Computed values

HfPtSi$_2$(010) [Pmc2$_1$, no. 26] (6.8 Å slab) was studied in PBE, where its E$_{surf}$ equals 2.40 J/m2.
antimony tritelluride [R$\bar{3}$m, no. 166] was studied in revPBE+D3(BJ), where its calculated electronic band gap equals 0.00 eV. In experiments on it, the band gap is 0.3 eV (300 K).